| compound | symmetry | system | method | result |
|---|---|---|---|---|
| InAlP2 | P-4m2 | Cu on In's site | r2SCAN | QTAIM charge of the Cu atom with the defect in the 0 charge state 0.40 e; QTAIM charge of the Cu atom with the defect in the -2 charge state 0.29 e |
| cubic lanthanum oxide | Ia-3, No. 206 | interstitial Cu | r2SCAN | QTAIM charge of the Cu atom with the defect in the +3 charge state 1.16 e; QTAIM charge of the Cu atom with the defect in the +2 charge state 0.91 e; QTAIM charge of the Cu atom with the defect in the +1 charge state 0.56 e; QTAIM charge of the Cu atom with the defect in the -1 charge state -0.38 e |
| 2H-molybdenum ditelluride | P6_3/mmc, No. 194 | Cu substituting for Mo | r2SCAN+rVV10 | QTAIM charge of the Cu atom with the defect in the -2 charge state 0.11 e |
| zinc-blende indium phosphide | F-43m, No. 216 | Cu substituting for In | r2SCAN+rVV10 | QTAIM charge of the Cu atom with the defect in the -1 charge state 0.36 e; QTAIM charge of the Cu atom with the defect in the -2 charge state 0.30 e |